DFT results

| Compound | System | Functional | Remark | Result |
|---|---|---|---|---|
| clean β-Si$_{3}$N$_{4}$(0001) slab | band of the C-H stretch of CH3 bonded to N (the lower in wavenumber of 2 such; one mode per cell) at the reacting site after the step SiMe3(NMe2) → SiMe3* + NMe2*, cell area 1.5 nm² | PBEsol | not checked against measurements; the product may have lower forms | infrared intensity per cell for polarization perpendicular to the surface 7.7 km/mol |
| amorphous InGaZnO$_{4}$ surface model (OH coverage = 6.9 nm⁻²) | band of the Ga-O stretch of OH bonded to Ga (the higher in wavenumber of 2 such; one mode per cell) at the reacting site after the step O-ZrCl3* + H2O → O-ZrCl2(OH)* + HCl (earlier: ZrCl4 binds at O-H and loses Cl as HCl), cell area 1.2 nm² | PBEsol | not checked against measurements; one small patch, and a learned potential made the glass; other bonds also changed, which the equation doesn't show; the product may have lower forms; rough, from few k-points | integrated IR absorption intensity per cell, summed over both in-plane polarisations 250 km/mol |
| α-cristobalite SiO2(101) with 4.9 single silanols per nm² | band of the Si-O stretch of OH bonded to Ga and Si (one mode per cell) at the reacting site after the step O-H* + GaMe3 → O-GaMe2* + CH4, 1.6 nm² cell | rev-vdW-DF2 | not checked against measurements; the product may have lower forms | infrared intensity per cell for polarization perpendicular to the surface 45 km/mol |
| HfO$_{2}$(001) (monoclinic, hydroxylated, 7.6 bridging OH/nm²) | band of the bend of OH bonded to two Hf (the highest in wavenumber of 3 such; 4 modes per cell), cell area 1.1 nm² | HSE06-D3(BJ) | not checked against measurements | infrared intensity per cell for polarization perpendicular to the surface 5.5 km/mol |